With DFT (PBEsol), we obtain for MgBeO2 (space group Cm) a calculated energy gap of 4.29 eV. Calculations on B3P2Sb (space group P3m1) ((0001) biaxial strain, ε = +0.75%) with HSE06 hybrid DFT yield a calculated minimum direct band gap of 2.213 eV. With HSE06 hybrid DFT, we obtain for MgZn3Se4 (space group R3m) a calculated energy gap of 2.49 eV. With r2SCAN meta-GGA, we obtain for Rb2PtSe2 (space group Immm) (+3.6% biaxial strain in the (100) plane, other dimensions held) a calculated minimum direct band gap of 1.795 eV. With rVV10, we obtain for 1T-SnSe2 (space group P-3m1) (+3.38% shear strain between [11-20] and [0001]) (remark: doubtful: it relaxed to a cell whose proportions differ from the given one's by over 8%) a wavenumber of the lowest-lying optical phonon at the Brillouin zone centre (negative if imaginary) of 115.2 cm-1. Calculations on SnGe (space group Cmc21) with HSE06 hybrid DFT (remark: doubtful: it includes the strain energy of another functional's geometry) yield an enthalpy of formation of 0.39 eV per atom. Calculations on KMg4Sb3 (space group R-3m) ((0001) in-plane biaxial strain of +3%, no out-of-plane cell relaxation) with DD-r2SCANH yield a calculated minimum direct band gap of 1.478 eV. With PBEsol+SOC, we obtain for AgAlSiSe4 (space group I-4) (-2% uniaxial strain parallel to [001]) a calculated energy gap of 1.63 eV. Calculations on InAlSb2 (space group Pmmn) with optB86b-vdW (remark: doubtful: it includes the strain energy of another functional's geometry) yield an enthalpy of formation of 0.02 eV per atom. With DFT (PBEsol), we obtain for Mg2CdZnO4 (space group Cm) a wavenumber of the lowest-lying optical phonon at the Brillouin zone centre (negative if imaginary) of 71.79 cm-1, a mean high-frequency relative permittivity of 4.148 and a mean long-wavelength refractive index of 2.037. With r2SCAN meta-GGA, we obtain for Fe6SnGe (space group P4/mmm) (lattice fixed to that of Fe6AlGe) (remark: without LO-TO splitting) a highest phonon wavenumber at q = 0 (without LO–TO splitting) of 324 cm-1. Calculations on Na3InI6 (space group R-3) with DFT (PBEsol) yield a low-frequency dielectric constant of 9.0. Calculations on HfTiCSi (space group Pmn21) with DFT (PBEsol) yield a calculated energy gap of 0.00 eV. With HSE06 hybrid DFT, we obtain for HfCu (space group P4/nmm) an average volume per atom of 17.1 Å³ per atom. With HSE06 hybrid DFT, we obtain for Ba2SSe (space group R-3m) (-2.4% uniaxial strain parallel to [0001]) a calculated minimum direct band gap of 3.130 eV, a strain energy of 2.958 meV per atom and an axial stress under uniaxial loading (tensile positive) of -1.082 GPa. Calculations on AlGeO3 (space group P-31m) (P = 2.5 GPa) with optPBE-vdW yield a calculated minimum direct band gap of 3.303 eV. Calculations on YScPd2Ga2 (space group P-3m1) with DFT (PBEsol) yield a K_0 of 105 GPa. With r2SCAN meta-GGA, we obtain for MnCo (space group Pm-3m) ((110) biaxial strain, ε = +3.6%) (remark: without LO-TO splitting) a highest phonon wavenumber at q = 0 (without LO–TO splitting) of 280 cm-1. When Au (Fm-3m) is measured, the plasma energy is 9.03 eV. Calculations on Au (space group Fm-3m) with r2SCAN meta-GGA yield an average DOS within approximately ±0.4 eV of the Fermi level of 0.270 states/eV per atom, a direction-averaged Drude plasma frequency of 9.140 eV and a direction-averaged ρλ of 8.512 10⁻¹⁶ Ω m². Calculations on BeAlSiP3 (space group Cc) with r2SCAN meta-GGA yield an average distance from P to its 4 nearest neighbors of 2.271 angstrom. Calculations on SnAgIn (space group P4/nmm) with optB88-vdW yield an average DOS within approximately ±0.2 eV of the Fermi level of 0.348 states/eV per atom. Calculations on Ga2AlIn2Sb5 (space group R3m) with r2SCANh yield a calculated energy gap of 0.60 eV. Calculations on VWP2 (space group Imm2) with PET-MAD-S 1.6 (machine-learned potential) yield an average volume per atom of 13.9 Å³ per atom. Calculations on Ca2AgO6I (space group R3) (+3% uniaxial strain along [1-100]) with r2SCAN meta-GGA yield an axial stress under uniaxial loading (tensile positive) of 2.786 GPa.